Calculated properties

Formula & Symmetry & Functional & Lowest optical phonon frequency at Γ (imaginary shown as negative) [cm-1] & Phonon contribution to the basal-plane electrical resistivity at 300 K [μΩ cm] & ρph(300 K) along c [μΩ cm] & λep & Conduction-electron mean free path at 300 K [nm] \\
\hline
SrCa2Al & No. 123 & DFT (PBEsol) & 65.74 & 37.35 & 26.84 & 0.348 & 5.472 \\